{"formula": "Ga2SiO5", "sg": "P21/m", "xc": "HSE06 hybrid DFT", "volume [Å³ per atom]": 12}
{"formula": "NbNi4As2", "sg": "P42/mnm", "xc": "r2SCAN meta-GGA", "volume [Å³ per atom]": 13}
{"formula": "AlRuO3", "sg": "R32", "xc": "r2SCAN meta-GGA", "volume [Å³ per atom]": 9}
{"formula": "GdCuMg2Mo6O16", "sg": "P3m1", "xc": "r2SCAN+U", "volume [Å³ per atom]": 12}